Simulation summary

Q: What does r2SCAN meta-GGA give for Ir2ZnSi (Fm-3m)?
A: The energy of formation is -0.44 eV per atom.

Task: estimate the HSE06 hybrid DFT result for orthorhombic MgCuYS₃ (Pnma).
Answer: theoretical least direct gap 2.19 eV

Task: estimate the r2SCAN meta-GGA result for the (311) surface of FeCo2Zn (Fm-3m).
Answer: surface energy 2.19 J/m²

Task: estimate the r²SCAN+rVV10 result for triclinic TcSi₇Se₈S₇F (P1).
Answer: largest atomic moment 2.52 μB and magnetisation 0.08 T

Q: What does r2SCAN meta-GGA give for monoclinic LiNa₃P₄O₁₂ (C2)?
A: The density is 2.66 g/cm³, the energy above competing phases is 19 meV/atom and the cohesive energy is 5.02 eV/atom.

Task: estimate the r2SCAN meta-GGA result for the (110) facet of monoclinic Ag₂SiTe₃ (Cc).
Answer: surface energy 0.23 J/m²

Task: estimate the r2SCAN meta-GGA result for the (2-1-12) facet of trigonal Ta₃Sc₆C₈ (P-31m).
Answer: work function 3.85 eV

Task: estimate the r²SCAN+rVV10 result for hexagonal Nb₃TiS₆ (P6₃/mcm).
Answer: energy of formation -1.48 eV per atom